Computed values

Zr₅CaN₆ (C2/m); PET-MAD-S 1.6 (machine-learned potential); lowest zone-center optical phonon frequency (negative if imaginary): 143.8 cm-1
Co₂Y₂Mg₃ (Cmmm); DFT-PBEsol; lowest zone-center optical phonon frequency (negative if imaginary): 94.35 cm-1